DFT results

DD-PBE0 on HSE06 geometries gives Ga on Al's site next to a vacancy of Al in wurtzite AlN (space group P63mc) (charge -1, spin 1, about C1 symmetry, nucleus: Al with 4 N at 1.86 to 1.89 Å, 1.89 Å from the atom with the most spin) a ²⁷Al CQ of 4.21 MHz and a local spin population from Voronoi analysis of 0.004 electrons.

r²SCAN-D4/SMD//B3LYP-D4 predicts that the Zr(OH)₃-NHZr(OH)₃ + H₃O⁺ acid hydrolysis reaction (aq, Zr–N cleavage, cluster model of oxidized Zr nitride surface) (1 M etchant, +3 explicit H2O, hydrolytic cleavage) (remark: this method missed its lab check; includes the metal's uptake of water; the metal may hold too few waters; forms with a further bridge, which can be much lower, were left out) has a ΔG‡ (Zr–N cleavage, 25 °C, vs. separated reactants) of -116.9 kJ mol⁻¹ and a G_rel of the product complex (25 °C, reference: infinitely separated reactants) of -217.0 kJ mol⁻¹.

DFT-r2SCAN predicts that an O atom (bonded to 3 Ga; 3.68 Å from the defect) (the higher in shift of 2 such) at an O vacancy holding two H (charge 0; as two H on metals; the missing O was bonded to 3 Ga; nearest metals Ga at 1.9 Å, Ga at 2.2 Å, Ga at 2.6 Å, Ga at 2.7 Å and Ga at 2.9 Å) in am-Ga₂O₃ (remark: not checked against measurements; a learned potential made the glass; with the core hole its sign may differ) has an initial-state ΔBE(O 1s) vs. the O mean in the defect-free film of 0.24 eV and an O 1s binding energy shift in the initial-state approximation, relative to the same atom without the defect of 0.01 eV.

r²SCAN+rVV10 gives the reaction CCl4(g) → CCl3* + Cl* (dissociative adsorption; CCl3 goes to the As atom and Cl to the Ga atom) at two top atoms that face each other across a trough (bare Ga and bare As) on GaAs(110) clean surface (1.35 nm² supercell) (remark: this method missed its lab check on barriers; its electronic state is in doubt; the path was followed in a higher electronic state) an activation barrier relative to the adsorbed state of 0.39 eV, an apparent barrier referenced to separated reactants of -0.06 eV, an Ea,rev of 1.46 eV and an overall energy barrier (largest rise from any state to a later one) of 0.39 eV.

rev-vdW-DF2 on r²SCAN+rVV10 geometries predicts that single tantalum adatom on suspended monolayer PtSe₂ (1T polytype) without defects (remark: the same calculation in r2SCAN+rVV10 missed its lab check; may not be converged; at its deepest site the atom has taken the place of one Pt, which it pushed off) has an E_ads at the most favorable site, referenced to the isolated atom, positive for binding of 7.39 eV.

r²SCAN+rVV10 gives the band of the symmetric Hf-O stretch of OH bonded to two Hf (mixed with the Hf-O stretch of OH bonded to Hf; one mode per cell) at the reacting site before the step O-H* + MoO2Cl2 → O-MoO2Cl* + HCl on a-HfO₂ (6.7 OH/nm²) (1.2 nm² surface cell) (remark: such values missed their lab check in r2SCAN+rVV10; one small patch, and a learned potential made the glass; less sure, as it couples to atoms that were held) a harmonic vibrational wavenumber ν̃ of 523 1/cm and a vibrational wavenumber in the harmonic approximation with hydrogen exchanged for deuterium of 480 1/cm.

HSE06 on r²SCAN geometries predicts that Ti interstitial in a-HfAl₂O₅ (mean over the most stable site of each cell) (remark: not checked against measurements; a learned potential made the glass; an electronic state is unsure) has an ε(3+/0) − Ev of 4.59 eV.

DFT-HSE06 predicts that C on Si's site next to a vacancy of Si in 3C-SiC (space group F-43m) (3C polytype, charge -1, spin 3/2, about Cs symmetry, nucleus: Si with 4 C at 1.87 to 1.91 Å, 1.89 Å from the atom with the most spin, mean of 2 alike) (remark: the isotropic part lacks core polarization) has a ²⁹Si isotropic hyperfine coupling constant of 11.4 MHz and a ²⁹Si anisotropic hyperfine parameter b (with A∥ = a + 2b) of 0.28 MHz.

LAK on r²SCAN geometries gives an O atom (of a hydroxyl; neighbours Zn at 1.98 Å (which has 3 O), In at 2.30 Å (6 O), Zn at 2.40 Å (5 O); H at 0.991 Å; 0.99 Å from the defect) at interstitial H (charge -1; as a hydroxyl; nearest metals Zn at 2.3 Å, In at 2.5 Å, Zn at 2.5 Å, Zn at 2.7 Å and In at 3.0 Å) in a-InZnO (In:Zn = 1:1) (remark: such values missed their lab check; a learned potential made the glass; it may ionize in a larger cell; metals trap two of the electrons, and in HSE06 such forms are almost never as stable as charge +1; includes a lasting rearrangement of the glass) a ¹⁷O quadrupolar coupling constant C_Q of 5.20 MHz and an asymmetry parameter η of the electric field gradient tensor of 0.80.

r²SCAN+rVV10 predicts that the reaction O-H* + O-Ta(OH)4* → (O)2Ta(OH)3* + H2O (condensation; following O-H* + TaCl5 → O-TaCl4* + HCl and then O-TaCl4* + H2O → O-TaCl3(OH)* + HCl and then O-TaCl3(OH)* + H2O → O-TaCl2(OH)2* + HCl and then O-TaCl2(OH)2* + H2O → O-TaCl(OH)3* + HCl and then O-TaCl(OH)3* + H2O → O-Ta(OH)4* + HCl; the grafted Ta is bonded to one O and two OH of the surface) on α-Al₂O₃(0001) bearing 15.3 bridging OH per nm² (hydroxylated) (cell area 1.37 nm²) (remark: charges from the smooth valence density) has a Bader partial charge q of the H reaction center in the transition state of 0.64 e and a Bader partial charge q of the Ta reaction center in the transition state of 2.96 e.

r²SCAN+rVV10 with HSE06 band edges predicts that the point defect Feᵢ in rhombohedral Sb₂Te₃ (remark: an unsure finite-size correction; a lower state may be missing; spin-orbit coupling matters here, and is left out; less sure for a partly filled d or f shell; a charge may not be stable; this method missed its lab check) has an ε(2+/+) − Ev of 0.10 eV and an Ec − ε(2+/+) of 0.33 eV.

harmonic transition-state theory on r²SCAN+rVV10//rev-vdW-DF2 predicts that SiH₂Cl₂(ads) → SiH₂Cl(ads) + Cl(ads) on NbSi₂(101̄2) (Si termination, Si precoverage 13.7 nm⁻²) (supercell area of 1.53 nm²) (remark: the same calculation in rev-vdW-DF2 missed its lab check on clean surfaces' barriers; the layer has a lower arrangement that the search missed) has a log10 k_fwd (s⁻¹) at 200 °C of 5.6, a log10 k_fwd (s⁻¹) at 300 °C of 6.6, a log10 k_fwd (s⁻¹) at 400 °C of 7.4 and a log10 of the reactive sticking coefficient at 300 °C of -5.5.